cubic LiNiIn2 in #225 | r2SCAN+rVV10 | formation energy per atom -0.27 eV/atom
CaY7Ge8Te24 in R3 | RPBE (remark: on (0001)) | PZC (RPBE) 0.84 V | RPBE electric double-layer capacitance 11.7 μF/cm²
Ir5Si3 in Pbam | MS2 | magnetic moment 0.00 μB per atom
η2-CuAl | RPBE (remark: on (010)) | RPBE electric double-layer capacitance 16.1 μF/cm² | PZC (RPBE) -0.23 V
monoclinic K2SmP2S7 in #5 | r2SCAN+rVV10 | formation energy per atom -1.21 eV/atom
monoclinic Hf6C5H in #12, NM calculation | r²SCAN | calculated band gap Eg 0.00 eV
Nb9Rh26Pd9 in Cm | PBEsol | magnetic moment 0.00 μB per atom
orthorhombic ErPdSn in #62 | r²SCAN | formation energy per atom -0.97 eV/atom
rhombohedral C4H2BN in #160 | r2SCAN+rVV10 | mean atomic volume 6.8 Å^3/atom
rhombohedral MgCu3 in #160 | r²SCAN | compression modulus 112 GPa
orthorhombic K3Sr16Sm5As2S22 in #71 | r2SCAN+rVV10 | formation energy per atom -2.33 eV/atom
K2Ni2O3 in I213 | r2SCAN+U | magnetic moment 0.00 μB per atom
half-Heusler LiMgSb | r²SCAN | density ρ 3.48 g cm⁻³ | formation energy with respect to competing phases -85 meV/atom | cohesive energy per atom 2.65 eV/atom
tetragonal V2FePd3 in #123, NM calculation | r²SCAN | mean atomic volume 13.4 Å^3/atom
NdAgS2 in R-3m | r2SCAN+rVV10 | formation energy per atom -1.49 eV/atom
tetragonal Mn3Rh2Ir2 in #139 | r²SCAN | G 132 GPa | elastic modulus (E) 327 GPa